{"formula": "GaAl₂As₃", "sg": "P3m1, No. 156", "case": "+3.6% biaxial strain parallel to (0001)", "xc": "PBEsol", "harmonic average of the effective mass of holes over crystal directions [m_0]": 0.138, "average in-plane normal stress (+ tensile, − compressive) [GPa]": 5.010}